{"compound": "NSe2O", "space_group": "P-1, #2", "method": "r2SCAN+D3(BJ)", "mean electron mass [electron masses]": 1.66}
{"compound": "ordered AgCl0.75Br0.25", "space_group": "I-42m, #121", "method": "r2SCAN-L", "mean electron mass [electron masses]": 0.30}
{"compound": "Ca2SnGeS4", "space_group": "P2/m", "method": "GLLB-SC", "mean electron mass [electron masses]": 0.34}
{"compound": "Mg3Cd3SeTe5", "space_group": "P3m1", "method": "vdW-DF2", "mean electron mass [electron masses]": 0.09}
{"compound": "ordered Sc0.25In0.375Ga0.375N", "space_group": "P3m1, #156", "method": "LMBJ", "mean electron mass [electron masses]": 0.31}
{"compound": "HgMg3SeTe3", "space_group": "Amm2", "method": "MS0", "mean electron mass [electron masses]": 0.13}
{"compound": "Ga4AlN5", "space_group": "I-4", "method": "r2SCAN", "mean electron mass [electron masses]": 0.21}
{"compound": "Rb2ThPbSeS3", "space_group": "Pm, #6", "method": "r2SCAN", "mean electron mass [electron masses]": 0.83}